{"compound": "Ni5In", "space_group": "P-62m", "method": "GGA-PBEsol", "formation energy per atom [eV per atom]": -0.01}
{"compound": "La2RhSe", "space_group": "P4/mmm", "method": "mBEEF", "formation energy per atom [eV per atom]": -1.39}
{"compound": "CsNaCdTe2", "space_group": "I-4m2", "method": "BLYP", "formation energy per atom [eV per atom]": -1.02}
{"compound": "KInS2", "space_group": "I-4m2", "method": "r²SCAN", "formation energy per atom [eV per atom]": -1.13}
{"compound": "In7As2Bi5", "space_group": "R3m", "method": "GGA-PBEsol", "formation energy per atom [eV per atom]": 0.02}
{"compound": "In2Al2AsSb3", "space_group": "R3m", "method": "MACE-MPA-0 (machine-learned potential)", "formation energy per atom [eV per atom]": -0.15}
{"compound": "Ta3NbRu4", "space_group": "Imm2", "method": "GGA-PBEsol", "formation energy per atom [eV per atom]": -0.28}
{"compound": "W3N2", "space_group": "R-3c", "method": "r²SCAN", "formation energy per atom [eV per atom]": -0.04}
{"compound": "LiLu2TaO6", "space_group": "P2_1/c", "method": "LDA", "remark": "doubtful: it includes the strain energy of another functional's geometry", "formation energy per atom [eV per atom]": -3.49}
{"compound": "Zn6S3Se2Te", "space_group": "P-4m2", "method": "GGA-PBEsol", "formation energy per atom [eV per atom]": -0.67}
{"compound": "Cd2Hg3Te5", "space_group": "R3m", "method": "GGA-PBEsol", "formation energy per atom [eV per atom]": -0.24}
{"compound": "Ga4Al3As3Sb4", "space_group": "R3m", "method": "PET-OMAD-S (machine-learned potential)", "formation energy per atom [eV per atom]": -0.19}
{"compound": "Cd5HgS4Te2", "space_group": "P3m1", "method": "PET-OMat-S (machine-learned potential)", "formation energy per atom [eV per atom]": -0.46}
{"compound": "ScRhPtPd", "space_group": "Pmmm", "method": "HSE06", "formation energy per atom [eV per atom]": -0.96}
{"compound": "Mg2CdZnSe4", "space_group": "Pmm2", "method": "r²SCAN", "formation energy per atom [eV per atom]": -1.13}
{"compound": "NbIrCuAl", "space_group": "F-43m", "method": "HSE06", "remark": "doubtful: it includes the strain energy of another functional's geometry", "formation energy per atom [eV per atom]": -0.65}